{"compound": "CoRuGaSi", "space_group": "F-43m", "method": "DFT (r2SCAN)", "formation energy from the elements [eV/atom]": -0.35}
{"compound": "Na3VS4", "space_group": "P-421c", "method": "DFT (r2SCAN)", "formation energy from the elements [eV/atom]": -1.25}
{"compound": "LaRuAl4Ge2", "space_group": "P4/mmm", "method": "DFT (r2SCAN)", "formation energy from the elements [eV/atom]": -0.60}
{"compound": "ScV2Al20", "space_group": "Fd-3m", "method": "DFT (r2SCAN)", "formation energy from the elements [eV/atom]": -0.18}
{"compound": "Y2NiAg", "space_group": "Amm2", "method": "DFT (r2SCAN)", "formation energy from the elements [eV/atom]": -0.29}
{"compound": "LaCuTeSe", "space_group": "P21/c", "method": "r²SCAN+rVV10", "formation energy from the elements [eV/atom]": -1.42}
{"compound": "KTlAl2I8", "space_group": "R-3", "method": "r²SCAN+rVV10", "formation energy from the elements [eV/atom]": -0.92}
{"compound": "BiNi2SnO6", "space_group": "R3", "method": "r²SCAN+U", "formation energy from the elements [eV/atom]": -1.38}
{"compound": "C24H22Na2O12P4", "space_group": "P-1", "method": "r²SCAN+rVV10", "formation energy from the elements [eV/atom]": -0.68}
{"compound": "AgAl7", "space_group": "P-1", "method": "DFT (r2SCAN)", "formation energy from the elements [eV/atom]": 0.03}
{"compound": "CsBaMnS4", "space_group": "P21/m", "method": "r²SCAN+rVV10", "formation energy from the elements [eV/atom]": -1.37}
{"compound": "Ce3HfO7", "space_group": "Cmcm", "method": "r²SCAN+U", "formation energy from the elements [eV/atom]": -3.87}
{"compound": "Ba2Au7Ga12", "space_group": "P-3", "method": "DFT (r2SCAN)", "formation energy from the elements [eV/atom]": -0.38}
{"compound": "Ba2Ag8Se7", "space_group": "Pmn21", "method": "DFT (r2SCAN)", "formation energy from the elements [eV/atom]": -0.68}
{"compound": "Mg2Cr3O8", "space_group": "P63mc", "method": "r²SCAN+U", "formation energy from the elements [eV/atom]": -2.36}
{"compound": "Zn5Ga2Al12", "space_group": "Immm", "method": "DFT (r2SCAN)", "formation energy from the elements [eV/atom]": 0.07}